DFT results

* CrCu₂NSc (space group P4/mmm, tetragonal): DFT-PBEsol density of states within about 0.4 eV of the Fermi level 0.823 states/eV per atom, spin polarisation near the Fermi level -6.55 %
* BaCu₂Mg (space group C2/m, monoclinic): HSEsol density of states within about 0.4 eV of the Fermi level 0.443 states/eV per atom
* Al₈Ti₃Y (space group R3m, rhombohedral): r2SCAN+SOC density of states within about 0.4 eV of the Fermi level 0.456 states/eV per atom
* dichromium boride (Cr₂B) (space group I4/mcm, tetragonal): LAK density of states within about 0.4 eV of the Fermi level 0.697 states/eV per atom
* AuCuMnPt (space group Pmmm, orthorhombic): OFR2 density of states within about 0.4 eV of the Fermi level 0.268 states/eV per atom, largest spin moment on one atom 4.023 μB
* HfO₄Ta (space group I4₁md, tetragonal): DFT-r2SCAN density of states within about 0.4 eV of the Fermi level 0.478 states/eV per atom
* CaSi₂Zn₂ (space group I4/mmm, tetragonal): DFT-HSE06 density of states within about 0.4 eV of the Fermi level 0.162 states/eV per atom
* B2 InPd: SCAN density of states within about 0.4 eV of the Fermi level 0.317 states/eV per atom
* RhTa₃W₂ (space group P4/mmm, tetragonal): HISS density of states within about 0.4 eV of the Fermi level 0.457 states/eV per atom
* GeHfMo (space group Pnma, orthorhombic), +4.5% biaxial strain in (100), no Poisson relaxation: AM05 density of states within about 0.4 eV of the Fermi level 0.544 states/eV per atom
* AuCuGe₂La₂Zn₄ (space group Amm2, orthorhombic): DFT-HSE06 density of states within about 0.4 eV of the Fermi level 0.329 states/eV per atom
* PtNi3Ge2 (space group P4mm): vdW-DF-cx density of states within about 0.4 eV of the Fermi level 0.286 states/eV per atom